DFT results

| Compound | System | Theory | Remark | Log10 of the uptake rate on Ru(0001) over that on chlorinated cristobalite (150 °C) | Log10 of the uptake rate on Ru(0001) over that on chlorinated cristobalite (250 °C) | Log10 of the uptake rate on Ru(0001) over that on chlorinated cristobalite (350 °C) |
|---|---|---|---|---|---|---|
| bare Ru(0001) versus α-cristobalite SiO2(101) with 4.9 Cl per nm² | initial uptake of tricarbonyl(trimethylenemethane)ruthenium after the inhibitor (dimethylamino)trimethylsilane (100 Pa; a full layer wherever it stays), precursor at 10 Pa | transition-state theory on r²SCAN+rVV10 (no better than guessing on published processes) | this method missed its lab check on sticking probabilities; first steps on ideal surfaces, not a film's selectivity; this approach missed its lab check on selectivity; uptake on Ru(0001) is rough | 5.9 | 4.3 | 3.2 |